| Crystal | Functional | Remark | Result |
|---|---|---|---|
| 10^18 cm⁻³ Zn-doped CuInSe2 from growth at 350 °C, Cu share 1 and anion share 1 | VASP (PBEsol) | - | log10 of the holes per cm³ 20.70; acceptor level 0.0386 eV; log10 of the compensating charge per cm³ 18.12; supersaturation -0.390 eV |
| zinc-doped InAs containing 47 mol% GaAs, with a dopant concentration of 10^18.5 cm⁻³, after growth in 10^−1 bar of hydrogen at 850 °C and anion share 0.2 followed by annealing at 400 °C | VASP (PBEsol) | - | log10 of the holes per cm³ 18.57; acceptor level 0.0181 eV; supersaturation -0.798 eV |
| Si, doped with 10^20 cm⁻³ Ga, grown at 1200 °C with 10^−2.5 bar of hydrogen, annealed at 400 °C | VASP (PBEsol with hybrid band edges) | - | log10 of the holes per cm³ 20.00; log10 of the solubility per cm³ 20.04; supersaturation -0.0254 eV |
| aluminum-doped 4H-SiC with a doping concentration of 10^18.8 cm⁻³, grown at 2200 °C, an anion share of 0.9 and a hydrogen pressure of 10^−1 bar | Our DFT code (r²SCAN) | hydrogen from H2 or its compound with the anion, whichever gives it the lower chemical potential | log10 of the holes per cm³ 18.08; acceptor level 0.160 eV; supersaturation -1.55 eV |
| niobium-doped MoS2 with a dopant concentration of 10^19 cm⁻³, grown at 700 °C and anion share 0.6 | VASP (PBEsol with hybrid band edges) | - | log10 of the holes per cm³ 17.83; supersaturation -0.424 eV |
| WSe2, doped with 10^20.52 cm⁻³ Nb, grown at 1100 °C with anion share 0.65 and 10^0 bar of hydrogen, annealed at 1050 °C | HSE06 defect energies in mass action | - | log10 of the holes per cm³ 20.52; log10 of the solubility per cm³ 21.05; supersaturation -0.343 eV |
| crystal of GaP grown under hydrogen at 10^0 bar, anion share 0.8 and a temperature of 480 °C, with beryllium doping of 10^18.5 per cm³ | VASP (PBEsol) | - | log10 of the holes per cm³ 18.41; log10 of the compensating charge per cm³ 12.77; log10 of the solubility per cm³ 18.61; supersaturation -0.0361 eV |
| SnS, doped with 10^18.6 cm⁻³ Na, grown at 600 °C with anion share 0.9 | Our DFT code (r²SCAN) | - | log10 of the holes per cm³ 20.20; acceptor level 0.00141 eV; supersaturation -0.503 eV |